First-principles data

r²SCAN run on grain-boundary B in bcc W (Σ5 (001) twist), interstitial, 1.99 solute atoms per nm² finished: shortest B–W interatomic distance = 2.19 Å, QTAIM (Bader) atomic charge of the B solute = -1.22 e, solute-induced expansion normal to the boundary (relative to the clean boundary) = 0.07 Å